Relaxed structures from a DFT study of these cases:
- a (111) superlattice of perovskite CaTiO3 and CaHfO3; 1 and 1 cation planes in turn, stress-free
- perovskite CaHfO3; stress-free

They can include metastable forms, forms that only their symmetry keeps from distorting, and reference structures, such as a clean host or a free molecule. Many lattices were held, and may come from another functional. Learned potentials proposed many of the starting structures, and made any amorphous part.

A crystal, started in the perovskite structure (Ca2HfTiO6), relaxed in PBEsol with the lattice free:
{"group": "P2_1/c", "cell": {"a": 5.433, "b": 5.585, "c": 9.46, "beta": 124.81}, "sites": [["Ca", "4e", 0.2374, 0.0495, 0.2499], ["Hf", "2b", 0.5, 0, 0], ["O", "4e", 0.1451, 0.2112, 0.9495], ["O", "4e", 0.2403, 0.6983, 0.9509], ["O", "4e", 0.3368, 0.0301, 0.7426], ["Ti", "2c", 0, 0, 0.5]]}

A crystal, started in the perovskite structure (Ca2HfTiO6), relaxed in r2SCAN+rVV10 with the lattice free:
{"group": "P2_1/c", "cell": {"a": 5.442, "b": 5.585, "c": 9.474, "beta": 124.85}, "sites": [["Ca", "4e", 0.2382, 0.0485, 0.2499], ["Hf", "2b", 0.5, 0, 0], ["O", "4e", 0.1463, 0.211, 0.9507], ["O", "4e", 0.2416, 0.6983, 0.9519], ["O", "4e", 0.3352, 0.029, 0.7427], ["Ti", "2c", 0, 0, 0.5]]}

A crystal, started in the perovskite structure (Ca2HfTiO6), relaxed in LDA with the lattice free:
{"group": "P2_1/c", "cell": {"a": 5.376, "b": 5.54, "c": 9.362, "beta": 124.78}, "sites": [["Ca", "4e", 0.2365, 0.052, 0.2499], ["Hf", "2b", 0.5, 0, 0], ["O", "4e", 0.142, 0.2104, 0.9479], ["O", "4e", 0.2398, 0.6972, 0.9494], ["O", "4e", 0.3393, 0.0316, 0.7423], ["Ti", "2c", 0, 0, 0.5]]}
